Computed values

Calculations on Co substituting for Ni at the NiAl(110)/Si-terminated 3C-SiC(111) coincidence interface (area per solute 1.16 nm², supercell with 10:14 surface cells, rotation angle 10.9°, in-plane strains in SiC of 1.4% and -0.6%) with RPBE (remark: the same calculation in r2SCAN missed its lab check; an idealized interface, with no sites tried inside the SiC) yield a Rice-Wang strengthening energy per solute atom (positive = strengthening, negative = embrittling), solute remaining on the NiAl surface of 0.19 eV.